Q: What does r2SCAN meta-GGA give for a Zn atom (bonded to 5 O; 3.70 Å from the defect) at an O vacancy with one H 2.6 Å away (charge +1; as H on metal; the missing O was bonded to 1 In and 3 Zn; the metals nearest to the vacant site are Zn at 2.4 Å, Zn at 2.6 Å, Zn at 2.7 Å, In at 2.9 Å and Zn at 3.1 Å) in a-InZnO (In:Zn = 1:5) (remark: not checked against measurements; a learned potential made the glass; includes a lasting rearrangement of the glass; without the cell's charged background, about 0.2 eV higher per unit of positive charge; with the core hole its sign may differ)?
A: The initial-state Zn 1s core-level shift (CLS) from the mean Zn binding energy in the defect-free film is -0.30 eV and the initial-state Zn 1s core-level binding energy shift relative to the same atom in the defect-free structure is 0.07 eV.

Task: estimate the r2SCAN meta-GGA result for a Zn atom (bonded to 3 O; to 4 O without the defect; 2.08 Å from the defect) at an O vacancy (charge 0; the missing O was bonded to 1 Ga and 3 Zn; nearest metals Ga at 1.6 Å, Zn at 1.6 Å, Zn at 2.1 Å, Zn at 2.4 Å and Ga at 3.4 Å) in amorphous In-Ga-Zn oxide (In:Ga:Zn = 1:3:6) (remark: not checked against measurements; a learned potential made the glass; with the core hole its sign may differ).
Answer: initial-state Zn 1s core-level shift (CLS) from the mean Zn binding energy in the defect-free film 0.83 eV and initial-state Zn 1s core-level binding energy shift relative to the same atom in the defect-free structure 0.85 eV

Q: What does r2SCAN meta-GGA give for a Zn atom (bonded to 4 O; 3.78 Å from the defect) at interstitial H (charge -1; as a hydroxyl; nearest metals Ga at 2.4 Å, Ga at 2.5 Å, Zn at 2.8 Å, Ga at 2.8 Å and Zn at 3.3 Å) in a-GaZnO (Ga:Zn = 1:2) (remark: not checked against measurements; a learned potential made the glass; it may ionize in a larger cell; metals trap two of the electrons, and in HSE06 such forms are almost never as stable as charge +1; includes a lasting rearrangement of the glass; without the cell's charged background, about 0.2 eV higher per unit of positive charge; with the core hole its sign may differ)?
A: The initial-state Zn 1s core-level shift (CLS) from the mean Zn binding energy in the defect-free film is 0.07 eV and the initial-state Zn 1s core-level binding energy shift relative to the same atom in the defect-free structure is 0.15 eV.

Q: What does r2SCAN meta-GGA give for a Zn atom (bonded to 4 O; 2.24 Å from the defect) at an O vacancy with one H 2.7 Å away (charge -1; as H on metal; the missing O was bonded to 1 In and 3 Zn; the metals nearest to the vacant site are Zn at 1.6 Å, Zn at 1.8 Å, In at 2.0 Å, Zn at 2.2 Å and Zn at 3.1 Å) in amorphous mixed oxide of indium, gallium and zinc in the atomic proportions 5:1:6 (remark: not checked against measurements; a learned potential made the glass; it may ionize in a larger cell; metals trap two of the electrons, and in HSE06 such forms are almost never as stable as charge +1; without the cell's charged background, about 0.2 eV higher per unit of positive charge; with the core hole its sign may differ)?
A: The initial-state Zn 1s core-level shift (CLS) from the mean Zn binding energy in the defect-free film is 0.39 eV and the initial-state Zn 1s core-level binding energy shift relative to the same atom in the defect-free structure is 0.39 eV.

Task: estimate the r2SCAN meta-GGA result for a Zn atom (with a share of the trapped electrons; neighbours O at 1.91, 1.97 and 2.05 Å; nearest metal In at 2.52 Å; 4.36 Å from the defect) at interstitial H (charge -1; as a hydroxyl; nearest metals In at 2.4 Å, In at 2.7 Å, In at 2.7 Å, In at 3.0 Å and Ga at 3.2 Å) in amorphous In-Ga-Zn oxide (In:Ga:Zn = 3:1:1) (remark: not checked against measurements; a learned potential made the glass; the structure isn't a minimum in HSE06; it may ionize in a larger cell; metals trap two of the electrons, and in HSE06 such forms are almost never as stable as charge +1; without the cell's charged background, about 0.2 eV higher per unit of positive charge; with the core hole its sign may differ).
Answer: initial-state Zn 1s core-level shift (CLS) from the mean Zn binding energy in the defect-free film 0.44 eV and initial-state Zn 1s core-level binding energy shift relative to the same atom in the defect-free structure 0.31 eV

Q: What does r2SCAN meta-GGA give for a Zn atom (bonded to 4 O; 2.65 Å from the defect) at interstitial H (charge -1; as a hydroxyl; nearest metals Ga at 2.4 Å, Ga at 2.6 Å, Zn at 2.7 Å, Ga at 2.8 Å and Ga at 2.8 Å) in amorphous Ga-Zn oxide (Ga:Zn = 1:1) (remark: not checked against measurements; a learned potential made the glass; metals trap two of the electrons; without the cell's charged background, about 0.2 eV higher per unit of positive charge; with the core hole its sign may differ)?
A: The initial-state Zn 1s core-level shift (CLS) from the mean Zn binding energy in the defect-free film is 0.19 eV and the initial-state Zn 1s core-level binding energy shift relative to the same atom in the defect-free structure is 0.08 eV.

Task: estimate the r2SCAN meta-GGA result for a Zn atom (neighbours O at 1.94, 1.94 and 2.03 Å; H at 1.76 Å; nearest metal In at 3.08 Å; 1.76 Å from the defect) at an O vacancy holding two H (charge +2; as one H on metal and a hydroxyl; the missing O was bonded to 2 In and 2 Zn; nearest metals Zn at 1.9 Å, In at 2.2 Å, In at 2.5 Å, Zn at 2.6 Å and Ga at 3.3 Å) in amorphous In-Ga-Zn oxide (In:Ga:Zn = 1:1:2) (remark: not checked against measurements; a learned potential made the glass; without the cell's charged background, about 0.2 eV higher per unit of positive charge; with the core hole its sign may differ).
Answer: initial-state Zn 1s core-level shift (CLS) from the mean Zn binding energy in the defect-free film 0.80 eV and initial-state Zn 1s core-level binding energy shift relative to the same atom in the defect-free structure 0.68 eV

Q: What does r2SCAN meta-GGA give for a Zn atom (bonded to 4 O; 3.60 Å from the defect) at an O vacancy (charge +2; the missing O was bonded to 4 Zn; nearest metals Zn at 2.1 Å, Zn at 2.6 Å, Zn at 2.7 Å, Zn at 2.8 Å and Zn at 3.4 Å) in amorphous Ga-Zn oxide (Ga:Zn = 1:5) (remark: not checked against measurements; a learned potential made the glass; without the cell's charged background, about 0.2 eV higher per unit of positive charge; with the core hole its sign may differ)?
A: The initial-state Zn 1s core-level shift (CLS) from the mean Zn binding energy in the defect-free film is 0.00 eV and the initial-state Zn 1s core-level binding energy shift relative to the same atom in the defect-free structure is 0.20 eV.

Q: What does r2SCAN meta-GGA give for a Zn atom (bonded to 4 O; 2.79 Å from the defect) at interstitial H (charge -1; as a hydroxyl; nearest metals Zn at 2.4 Å, Zn at 2.5 Å, Zn at 2.8 Å, Zn at 2.8 Å and Zn at 2.8 Å) in a-InZnO (In:Zn = 1:1) (remark: not checked against measurements; a learned potential made the glass; it may ionize in a larger cell; metals trap two of the electrons, and in HSE06 such forms are almost never as stable as charge +1; without the cell's charged background, about 0.2 eV higher per unit of positive charge; with the core hole its sign may differ)?
A: The initial-state Zn 1s core-level shift (CLS) from the mean Zn binding energy in the defect-free film is -0.09 eV and the initial-state Zn 1s core-level binding energy shift relative to the same atom in the defect-free structure is -0.03 eV.

Q: What does r2SCAN meta-GGA give for a Zn atom (bonded to 4 O; 2.79 Å from the defect) at interstitial H (charge +1; as a hydroxyl; nearest metals Zn at 2.2 Å, Zn at 2.5 Å, In at 2.7 Å, In at 2.8 Å and Zn at 2.8 Å) in a-InZnO (In:Zn = 1:3) (remark: not checked against measurements; a learned potential made the glass; without the cell's charged background, about 0.2 eV higher per unit of positive charge; with the core hole its sign may differ)?
A: The initial-state Zn 1s core-level shift (CLS) from the mean Zn binding energy in the defect-free film is 0.37 eV and the initial-state Zn 1s core-level binding energy shift relative to the same atom in the defect-free structure is -0.02 eV.

Q: What does r2SCAN meta-GGA give for a Zn atom (bonded to 4 O; 3.31 Å from the defect) at an O vacancy (charge +2; the missing O was bonded to 1 In, 2 Ga and 1 Zn; nearest metals Ga at 2.1 Å, Ga at 2.3 Å, In at 2.7 Å, Ga at 3.0 Å and Zn at 3.0 Å) in amorphous In-Ga-Zn oxide (In:Ga:Zn = 2:1:1) (remark: not checked against measurements; a learned potential made the glass; includes a lasting rearrangement of the glass; without the cell's charged background, about 0.2 eV higher per unit of positive charge; with the core hole its sign may differ)?
A: The initial-state Zn 1s core-level shift (CLS) from the mean Zn binding energy in the defect-free film is -0.40 eV and the initial-state Zn 1s core-level binding energy shift relative to the same atom in the defect-free structure is 0.06 eV.

Q: What does r2SCAN meta-GGA give for a Zn atom (bonded to 3 O; to 4 O without the defect; 2.57 Å from the defect) at an O vacancy holding two H (charge +2; as one H on metal and a hydroxyl; the missing O was bonded to 2 In and 2 Zn; nearest metals In at 2.1 Å, In at 2.2 Å, Zn at 2.6 Å, Zn at 3.1 Å and Zn at 3.2 Å) in amorphous mixed oxide of indium, gallium and zinc in the atomic proportions 2:1:3 (remark: not checked against measurements; a learned potential made the glass; without the cell's charged background, about 0.2 eV higher per unit of positive charge; with the core hole its sign may differ)?
A: The initial-state Zn 1s core-level shift (CLS) from the mean Zn binding energy in the defect-free film is 1.15 eV and the initial-state Zn 1s core-level binding energy shift relative to the same atom in the defect-free structure is 0.83 eV.